Within r²SCAN, ordered Hg0.25Zn0.75S (space group P-43m, no. 215) (T/K = 300) is found to have a frequency at 50% cumulative lattice thermal conductivity for 100 nm grains of 77 cm-1 and a frequency at 90% cumulative lattice thermal conductivity for 100 nm grains of 142 cm-1.
BaCaPb (space group Pnma, no. 62) was studied in r²SCAN, where its one-dimensional r.m.s. amplitude of vibration of barium atoms at 0 K equals 0.046 angstrom, its one-dimensional r.m.s. amplitude of vibration of calcium atoms at 0 K equals 0.057 angstrom and its one-dimensional r.m.s. amplitude of vibration of lead atoms at 0 K equals 0.038 angstrom.